First-principles data

crystal & symmetry & case & theory & remark & formation energy [eV] \\
\hline
L12 Pt$_3$Zn & - & neutral $\mathrm{Pt_{Zn}}$ defect, Pt-rich limit, 32-atom supercell & PET-MAD-S 1.6 (machine-learned potential) & - & -0.06 \\
In$_4$GaAlP$_6$ & No. 1 & neutral $\mathrm{H_{i}}$ defect, relative to the pure elements, supercell of 36 atoms & DFT (r2SCAN) & doubtful: it includes the strain energy of another functional's geometry & 1.81 \\
AgCd$_2$AlTe$_4$ & No. 25 & neutral $\mathrm{Te_{Cd}}$ defect, relative to the pure elements, supercell of 32 atoms & DFT (PBE) & doubtful: it includes the strain energy of another functional's geometry & 1.80 \\
calcium magnesium silicide (CaMgSi) & No. 62 & neutral $\mathrm{V_{Mg}}$ defect, relative to the pure elements, supercell of 24 atoms & DFT (PBEsol) & - & 1.95 \\
In2GaP3 & P3m1 & neutral Ga vacancy, 24-atom cell, from the pure elements & DFT (PBEsol) & doubtful & 3.98 \\
delta-molybdenum mononitride & No. 186 & neutral $\mathrm{V_{N}}$ defect (site 2 of 2), N-rich limit, 32-atom supercell & DFT (r2SCAN) & doubtful: it includes the strain energy of another functional's geometry & 2.35 \\
Mo2SeTe3 & P3m1 & neutral Mo-on-Te antisite (site 3 of 3), 24-atom cell, from the pure elements & rev-vdW-DF2 & - & 4.08 \\
ZrNbN$_2$ & No. 187 & neutral $\mathrm{V_{N}}$ defect, relative to the pure elements, supercell of 36 atoms & DFT (r2SCAN) & doubtful: it includes the strain energy of another functional's geometry & 3.12 \\
Hf$_3$Zr$_2$N$_5$ & No. 166 & neutral $\mathrm{V_{Zr}}$ defect, relative to the pure elements, supercell of 30 atoms & DFT (r2SCAN) & - & 2.14 \\
HfZr$_2$SiO$_8$ & No. 82 & neutral $\mathrm{V_{O}}$ defect (4-fold site), relative to the pure elements, supercell of 24 atoms & MACE-MPA-0 (machine-learned potential) & - & 5.63 \\
Zr$_3$Ti$_2$C$_5$ & No. 12 & neutral $\mathrm{V_{C}}$ defect (site 1 of 3), relative to the pure elements, supercell of 30 atoms & PET-MAD-S 1.6 (machine-learned potential) & - & 0.68 \\
PdNiSi2 & Pmn21 & neutral Si vacancy (site 1 of 2), 32-atom cell, from the pure elements & SevenNet-l3i5 (machine-learned potential) & - & 0.94 \\
In$_7$As$_6$Sb & No. 119 & neutral $\mathrm{Cu_{i}}$ defect, relative to the pure elements, supercell of 28 atoms & DFT (r2SCAN) & doubtful & 1.66 \\
Ga2SeS & - & neutral S-on-Se antisite in a sheet, 32-atom cell, from the pure elements & PBE+D3 & doubtful: it includes the strain energy of another functional's geometry & -0.25 \\
Li$_3$Ga$_2$ & No. 166 & neutral $\mathrm{V_{Ga}}$ defect, Ga-rich limit, 35-atom supercell & DFT (PBEsol) & - & 1.37 \\
GeAsSe & - & neutral $\mathrm{V_{Ge}}$ defect (site 1 of 2) in a sheet, relative to the pure elements, supercell of 24 atoms & r2SCAN+D3(BJ) & doubtful: it includes the strain energy of another functional's geometry & 2.65 \\
IrPtGeSi & No. 26 & neutral $\mathrm{Ir_{Si}}$ defect, relative to the pure elements, supercell of 32 atoms & DFT (PBE) & doubtful: it includes the strain energy of another functional's geometry & 3.68 \\
BaTiTe$_2$H$_2$ & No. 25 & neutral $\mathrm{V_{Te}}$ defect (10-fold site), biaxially strained by +0.75% in the (100) plane (ordered-cell indices), supercell of 24 atoms, chemical potentials of the pure elements & DFT (PBE) & - & 1.55 \\
Cd$_3$Zn$_3$S$_4$Se$_2$ & No. 156 & neutral $\mathrm{V_{Se}}$ defect (next to 3 Cd and 1 Zn), relative to the pure elements, supercell of 36 atoms & DFT (PBE) & - & 1.84 \\
ZrTi$_3$Si$_4$ & No. 36 & neutral $\mathrm{V_{Zr}}$ defect, relative to the pure elements, supercell of 32 atoms & PET-OMat-S (machine-learned potential) & - & 3.25 \\
SnSiGe$_2$ & No. 25 & neutral $\mathrm{Li_{i}}$ defect, relative to the pure elements, supercell of 32 atoms & WC & doubtful: it includes the strain energy of another functional's geometry & -0.08 \\
B2 TiZn & - & neutral $\mathrm{V_{Zn}}$ defect, Ti-rich limit, 32-atom supercell & MACE-MPA-0+D3(BJ) (machine-learned potential) & - & 1.72 \\
α-germanium(IV) nitride & - & neutral $\mathrm{V_{Ge}}$ defect (site 1 of 2), N-rich limit, 28-atom supercell & DFT (r2SCAN) & - & 9.04 \\
Ti$_5$C$_2$N$_3$ & No. 12 & neutral $\mathrm{V_{C}}$ defect, relative to the pure elements, supercell of 30 atoms & PET-OMat-S (machine-learned potential) & - & 1.01 \\
ZrTi$_3$Si$_8$ & No. 38 & neutral $\mathrm{V_{Si}}$ defect (next to 2 Si, 4 Ti and 2 Zr), relative to the pure elements, supercell of 36 atoms & DFT (PBEsol) & - & 1.30 \\
Suzuki phase Na$_6$MnCl$_8$ & - & neutral $\mathrm{V_{Cl}}$ defect (5-fold site), relative to the pure elements, supercell of 30 atoms & r2SCAN+rVV10 & - & 4.74 \\
ScCu$_2$GaO$_4$ & No. 164 & neutral $\mathrm{Ga_{Sc}}$ defect, relative to the pure elements, supercell of 32 atoms & DFT (PBEsol) & - & 4.31 \\
vanadium aluminum carbide MAX phase & - & neutral $\mathrm{Al_{V}}$ defect, relative to the pure elements, supercell of 32 atoms & WC & doubtful: it includes the strain energy of another functional's geometry & 1.50 \\
Ge3SSeTe & Cm, No. 8 & neutral Te-on-S antisite, in-plane strain: -1.5% biaxial, plane: (11-20), cell size: 24 atoms, μ_i = μ_i(pure element) & DFT (PBE) & - & 0.45 \\
Pb4SSe3 & Pmmm & neutral S vacancy, 32-atom cell, from the pure elements & PET-OMat-S (machine-learned potential) & - & 2.16 \\
aluminium carbide (Al$_4$C$_3$) & No. 12 & neutral $\mathrm{V_{C}}$ defect (5-fold site), (11-20) biaxial strain ε = +1.2%, 28-atom cell, Al-rich limit & MACE-MPA-0 (machine-learned potential) & - & 0.78 \\
AlGa$_2$N$_3$ & No. 44 & neutral $\mathrm{V_{Al}}$ defect, relative to the pure elements, supercell of 30 atoms & DFT (r2SCAN) & - & 9.40 \\